Computed values

One Xe atom in amorphous Si-O-C network in which 9% of the atoms are C and none are H (model stoichiometry Si₄₂C₁₀O₆₄) (at the top of the barrier for crossing a ring of 9 Si and 9 O at one periodic cell's bottleneck, centred 2.46 Å from the nearest atom of the undisturbed structure, closest gas–glass contact Xe–O 2.73 Å) was studied in r2SCAN+rVV10 (remark: the glass is a bond-switching model), where its harmonic vibrational frequency of the guest's highest mode with the glass atoms frozen equals 140 cm-1 and its 2nd highest harmonic vibrational wavenumber of the guest in the rigid glass equals 110 cm-1.
Within r2SCAN+rVV10, one He atom in OSG (SiCOH) with two methyl groups per three Si atoms (modeled as Si₂₇C₁₈O₄₅H₅₄) (at rest in the deepest energy well of a single cell, centered 2.83 Å from the closest atom of the undisturbed matrix, with a closest contact of 2.83 Å between He and H) (remark: the glass is a bond-switching model) is found to have a harmonic vibrational frequency of the guest's highest mode with the glass atoms frozen of 70 cm-1.
Within r2SCAN+rVV10, one Cl2 molecule in organosilicate glass (SiCOH) with CH3/Si = 1/3 (Si₃₀C₁₀O₅₅H₃₀ model) (at rest in the deepest energy well of a single cell, centered 2.81 Å from the closest atom of the undisturbed matrix, with a closest contact of 2.78 Å between Cl and H) (remark: the glass is a bond-switching model) is found to have a harmonic vibrational frequency of the guest's highest mode with the glass atoms frozen of 530 cm-1, a 2nd highest harmonic vibrational wavenumber of the guest in the rigid glass of 110 cm-1, a 3rd highest guest harmonic frequency in the frozen-host approximation of 80 cm-1, a 4th highest guest harmonic frequency in the frozen-host approximation of 50 cm-1, a 5th highest guest harmonic frequency in the frozen-host approximation of 30 cm-1 and a 6th highest guest harmonic frequency in the frozen-host approximation of 20 cm-1.
One Kr atom in a-SiO₂ (1 OH per 6 Si, Si₃₆O₇₅H₆ supercell) (at rest in the deepest energy well of a single cell, centered 3.48 Å from the closest atom of the undisturbed matrix, with a closest contact of 3.50 Å between Kr and O) was studied in r2SCAN+rVV10 (remark: the glass is a bond-switching model), where its harmonic vibrational frequency of the guest's highest mode with the glass atoms frozen equals 50 cm-1, its 2nd highest harmonic vibrational wavenumber of the guest in the rigid glass equals 30 cm-1 and its 3rd highest guest harmonic frequency in the frozen-host approximation equals 20 cm-1.
One He atom in vitreous GeS₂ (at rest in the deepest energy well of a single cell, centered 3.11 Å from the closest atom of the undisturbed matrix, with a closest contact of 3.15 Å between He and S) was studied in r2SCAN+rVV10 (remark: a learned potential made the glass), where its harmonic vibrational frequency of the guest's highest mode with the glass atoms frozen equals 140 cm-1, its 2nd highest harmonic vibrational wavenumber of the guest in the rigid glass equals 100 cm-1 and its 3rd highest guest harmonic frequency in the frozen-host approximation equals 100 cm-1.
Within r2SCAN+rVV10, one NH3 molecule in non-crystalline SiO₂ of normal mass density from a bond-switching simulation (at the top of the barrier for crossing a ring of 7 Si and 7 O at one periodic cell's bottleneck, centred 2.23 Å from the nearest atom of the undisturbed structure, closest gas–glass contact H–O 1.87 Å) (remark: the glass is a bond-switching model; a lower path may be missing) is found to have a harmonic vibrational frequency of the guest's highest mode with the glass atoms frozen of 3650 cm-1, a 2nd highest harmonic vibrational wavenumber of the guest in the rigid glass of 3600 cm-1, a 3rd highest guest harmonic frequency in the frozen-host approximation of 3490 cm-1, a 4th highest guest harmonic frequency in the frozen-host approximation of 1640 cm-1, a 5th highest guest harmonic frequency in the frozen-host approximation of 1640 cm-1 and a 6th highest guest harmonic frequency in the frozen-host approximation of 1160 cm-1.
One H2O molecule in vitreous HfSiO₄ (at rest in the deepest energy well of a single cell, centered 2.46 Å from the closest atom of the undisturbed matrix, with a closest contact of 1.72 Å between H and O) was studied in r2SCAN+rVV10 (remark: a learned potential made the glass; for the intact gas, which may also react with the glass), where its harmonic vibrational frequency of the guest's highest mode with the glass atoms frozen equals 3590 cm-1, its 2nd highest harmonic vibrational wavenumber of the guest in the rigid glass equals 3090 cm-1, its 3rd highest guest harmonic frequency in the frozen-host approximation equals 1630 cm-1, its 4th highest guest harmonic frequency in the frozen-host approximation equals 930 cm-1, its 5th highest guest harmonic frequency in the frozen-host approximation equals 770 cm-1 and its 6th highest guest harmonic frequency in the frozen-host approximation equals 430 cm-1.
Within r2SCAN+rVV10, one N2 molecule in vitreous AlN (at rest in the deepest energy well of a single cell, centered 2.19 Å from the closest atom of the undisturbed matrix, with a closest N–N contact of 2.27 Å) (remark: a learned potential made the glass; for the intact gas, which may also react with the glass; the gas is partly an ion, which semilocal DFT favours) is found to have a harmonic vibrational frequency of the guest's highest mode with the glass atoms frozen of 2230 cm-1, a 2nd highest harmonic vibrational wavenumber of the guest in the rigid glass of 410 cm-1, a 3rd highest guest harmonic frequency in the frozen-host approximation of 380 cm-1, a 4th highest guest harmonic frequency in the frozen-host approximation of 330 cm-1, a 5th highest guest harmonic frequency in the frozen-host approximation of 250 cm-1 and a 6th highest guest harmonic frequency in the frozen-host approximation of 140 cm-1.
Within r2SCAN+rVV10, one NO molecule in vitreous Si₄O₅N₂ (at rest in the deepest energy well of a single cell, centered 2.89 Å from the closest atom of the undisturbed matrix, with a closest contact of 2.88 Å between N and O) (remark: a learned potential made the glass; the search can miss sites where the gas takes an electron or reacts) is found to have a harmonic vibrational frequency of the guest's highest mode with the glass atoms frozen of 1970 cm-1, a 2nd highest harmonic vibrational wavenumber of the guest in the rigid glass of 170 cm-1, a 3rd highest guest harmonic frequency in the frozen-host approximation of 150 cm-1, a 4th highest guest harmonic frequency in the frozen-host approximation of 110 cm-1, a 5th highest guest harmonic frequency in the frozen-host approximation of 70 cm-1 and a 6th highest guest harmonic frequency in the frozen-host approximation of 40 cm-1.
Within r2SCAN+rVV10, one CH4 molecule in amorphous Si₂₈B₆P₄O₇₅ (BPSG, 3 B : 2 P : 14 Si) (TS structure at the bottleneck window of one cell, a ring made up of 7 Si, 1 B, 3 P and 11 O, centered 2.22 Å from the nearest atom of the guest-free glass, shortest contact r(H···O) = 2.15 Å) (remark: the glass is a bond-switching model) is found to have a 13th highest guest harmonic frequency in the frozen-host approximation of 240 cm-1 and a 14th highest guest harmonic frequency in the frozen-host approximation of 200 cm-1.
Within r2SCAN+rVV10, one H2O molecule in vitreous Al₂SiO₅ (at rest in the deepest energy well of a single cell, centered 1.87 Å from the closest atom of the undisturbed matrix, with a closest contact of 1.39 Å between H and O) (remark: a learned potential made the glass; for the intact gas, which may also react with the glass) is found to have a 7th highest guest harmonic frequency in the frozen-host approximation of 690 cm-1, a 8th highest guest harmonic frequency in the frozen-host approximation of 410 cm-1 and a 9th highest guest harmonic frequency in the frozen-host approximation of 270 cm-1.
One triplet O2 molecule in a-SiCN:H (21 at.% H, Si₄₆N₃₂C₂₆H₂₈) (at rest in the deepest energy well of a single cell, centered 2.18 Å from the closest atom of the undisturbed matrix, with a closest contact of 2.04 Å between O and H) was studied in r2SCAN+rVV10 (remark: the glass is a bond-switching model; the search can miss sites where the gas takes an electron or reacts; for the intact gas, which may also react with the glass; the gas is partly an ion, which semilocal DFT favours; some of the gas's spin passes to the glass; another electronic state may be lower), where its harmonic vibrational frequency of the guest's highest mode with the glass atoms frozen equals 1190 cm-1, its 2nd highest harmonic vibrational wavenumber of the guest in the rigid glass equals 150 cm-1, its 3rd highest guest harmonic frequency in the frozen-host approximation equals 100 cm-1, its 4th highest guest harmonic frequency in the frozen-host approximation equals 90 cm-1, its 5th highest guest harmonic frequency in the frozen-host approximation equals 80 cm-1 and its 6th highest guest harmonic frequency in the frozen-host approximation equals 60 cm-1.
One N2 molecule in vitreous Al₂O₃ (TS geometry at one supercell's bottleneck, centred 0.73 Å from the nearest atom of the empty host, with a closest N–O contact of 1.95 Å) was studied in r2SCAN+rVV10 (remark: a learned potential made the glass; bonds of the glass change; for the intact gas, which may also react with the glass; the gas is partly an ion, which semilocal DFT favours; one of the path's saddles is unconfirmed, so the barrier may be too low; a lower path may be missing), where its harmonic vibrational frequency of the guest's highest mode with the glass atoms frozen equals 2150 cm-1, its 2nd highest harmonic vibrational wavenumber of the guest in the rigid glass equals 560 cm-1, its 3rd highest guest harmonic frequency in the frozen-host approximation equals 400 cm-1, its 4th highest guest harmonic frequency in the frozen-host approximation equals 270 cm-1 and its 5th highest guest harmonic frequency in the frozen-host approximation equals 240 cm-1.
Within r2SCAN+rVV10, one H2O molecule in vitreous TiO₂ (at rest in the deepest energy well of a single cell, centered 2.32 Å from the closest atom of the undisturbed matrix, with a closest contact of 1.95 Å between H and O) (remark: a learned potential made the glass; for the intact gas, which may also react with the glass) is found to have a 7th highest guest harmonic frequency in the frozen-host approximation of 370 cm-1, a 8th highest guest harmonic frequency in the frozen-host approximation of 310 cm-1 and a 9th highest guest harmonic frequency in the frozen-host approximation of 220 cm-1.
Within r2SCAN+rVV10, one H2O molecule in amorphous organosilica (SiCOH) with a quarter of its siloxane linkages replaced by Si-CH₂-Si (represented by Si₃₂C₁₆O₄₈H₃₂) (saddle-point configuration at one model cell's migration bottleneck, inside a ring containing 8 Si, 2 C and 6 O, centre 1.51 Å from the nearest atom of the guest-free glass, minimum guest–host distance 1.78 Å (H–O)) (remark: the glass is a bond-switching model) is found to have a 7th highest guest harmonic frequency in the frozen-host approximation of 200 cm-1 and a 8th highest guest harmonic frequency in the frozen-host approximation of 150 cm-1.
One He atom in amorphous ZrSiO4 (at one cell's lowest site, centred 2.78 Å from the nearest atom of the undisturbed glass, closest contact He to O 2.79 Å, at rest) was studied in r2SCAN+rVV10 (remark: a learned potential made the glass), where its harmonic vibrational frequency of the guest's highest mode with the glass atoms frozen equals 170 cm-1 and its 2nd highest harmonic vibrational wavenumber of the guest in the rigid glass equals 90 cm-1.